Calculated properties

Formula	Space group	System	Theory	Result
CrSb3S8	R-3m	-	PBEsol+DMFT	largest long-lived d-shell local moment in the paramagnetic state 2.332 μB; maximum equal-time d-shell moment 2.813 μB
Fe3Ir	P4/mmm	-	PBEsol+DMFT	largest long-lived d-shell local moment in the paramagnetic state 2.398 μB; maximum equal-time d-shell moment 2.679 μB
manganese boride (Mn3B4)	Immm	-	PBEsol+DMFT	largest long-lived d-shell local moment in the paramagnetic state 1.532 μB; maximum equal-time d-shell moment 2.364 μB
rubidium manganese bromide (Rb2MnBr4)	I4/mmm	strontium substituting for rubidium, site fraction 1/8	PBEsol+DMFT	largest long-lived d-shell local moment in the paramagnetic state 4.860 μB; maximum equal-time d-shell moment 4.875 μB
V4N	Pm-3m	-	PBEsol+DMFT	largest long-lived d-shell local moment in the paramagnetic state 0.435 μB; maximum equal-time d-shell moment 2.009 μB; QP mass enhancement 1.397
intermetallic RhCo4	P-6m2	-	PBEsol+DMFT	largest long-lived d-shell local moment in the paramagnetic state 0.805 μB; maximum equal-time d-shell moment 1.658 μB
zirconium rhodium copper silicide (ZrRhCuSi2)	I-4m2	-	PBEsol+DMFT	largest long-lived d-shell local moment in the paramagnetic state 0.069 μB; maximum equal-time d-shell moment 1.129 μB; QP mass enhancement 1.026
RbTiSe2	C2/c	(001) surface, 8.3 Å film	PBEsol+DMFT	largest long-lived d-shell local moment in the paramagnetic state 1.097 μB; maximum equal-time d-shell moment 1.693 μB